| Compound | Space group | Case | Functional | Remark | Result |
|---|---|---|---|---|---|
| As3 Au5 Ca1 Ni1 | Pmn2<sub>1</sub>, orthorhombic | - | r2SCAN meta-GGA | - | cell volume per atom 18.8 Å³ per atom |
| Au2 O3 Ru1 | Pm, monoclinic | - | r2SCAN meta-GGA | - | ΔE<sub>f</sub> -0.59 eV/atom |
| Co1 Ge1 Pd1 | P4/nmm, tetragonal | - | PBEsol+DMFT at 600 K with a fixed double counting | - | magnetic-ion contribution to the states at the poorer edge of the DMFT gap (0 if there is no gap or a wide band sets it) 0.00 % |
| In3Al2N5 | Pna21 | - | r2SCAN meta-GGA | - | cell volume per atom 13.2 Å³ per atom |
| As2 Ba1 Co1 Zn1 | I-4m2, tetragonal | - | r2SCAN meta-GGA | - | calculated density 6.15 g/cm³; decomposition energy (negative if stable) 83 meV per atom; E<sub>coh</sub> per atom 3.45 eV/atom; DOS at E<sub>F</sub> 0.06 per eV per atom |
| Zr(HPO4)F2 | Pma2 | - | r²SCAN+rVV10 | - | ΔE<sub>f</sub> -2.87 eV/atom |
| B1 F1 Mg1 O2 | Pca2<sub>1</sub>, orthorhombic | - | HSE06 hybrid DFT | - | calculated lowest direct bandgap 7.87 eV |
| AgFe4F14 | P-1 | - | r²SCAN+U | - | ΔE<sub>f</sub> -2.41 eV/atom |
| Sb2N2S3F12 | C2 | - | r²SCAN+rVV10 | - | calculated density 3.49 g/cm³; decomposition energy (negative if stable) 88 meV per atom; E<sub>coh</sub> per atom 3.54 eV/atom |
| MgTaO | Cm | no spin | r2SCAN meta-GGA | - | ΔE<sub>f</sub> -1.89 eV/atom |
| Ir1 Nb1 O7 Ta1 | Cc, monoclinic | - | r²SCAN+rVV10 | - | calculated density 8.40 g/cm³; decomposition energy (negative if stable) 50 meV per atom; E<sub>coh</sub> per atom 6.63 eV/atom; DOS at E<sub>F</sub> 0.08 per eV per atom |
| Co2 Ni4 Si3 | Pnma, orthorhombic | - | r2SCAN meta-GGA | - | r2SCAN full-QHA average linear CTE at room temperature 11.2 10⁻⁶/K; proportion of the positive part of the thermal expansion coefficient α at room temperature cancelled by phonons with Grüneisen parameter γ < 0, from the r2SCAN functional 0.00 %; lowest principal thermal expansivity at room temperature from r²SCAN 9.7 10⁻⁶/K; largest principal thermal expansion coefficient at room temperature calculated with r2SCAN 12.1 10⁻⁶/K |
| V3GaC | Cmcm | - | r2SCAN meta-GGA | - | calculated density 6.49 g/cm³; decomposition energy (negative if stable) 15 meV per atom; E<sub>coh</sub> per atom 5.38 eV/atom; DOS at E<sub>F</sub> 0.54 per eV per atom |
| La3BiS3 | Cc | no spin | r²SCAN+rVV10 | - | calculated band gap 0.76 eV |
| sodium zinc arsenate (21-30) surface | P6<sub>3</sub>, hexagonal | - | r2SCAN meta-GGA | perhaps lowered by a distortion | E<sub>surf</sub> 0.90 J/m^2 |
| Pd2 V1 | Immm, orthorhombic | double counting: fixed, bands: pbesol, kelvin: 600 | PBEsol+DMFT at 600 K with a fixed double counting, paramagnetic | - | DMFT-calculated electronic gap of the paramagnet 0.0 eV; mass renormalisation factor within DMFT 1.50; Sommerfeld coefficient γ per formula unit from DMFT 8.9 mJ/(mol K²); maximum persistent local moment μ<sub>loc</sub> (one Cartesian component, paramagnetic DMFT) 0.70 μ_B; largest single-axis instantaneous local moment from dynamical mean-field theory 2.10 μ_B |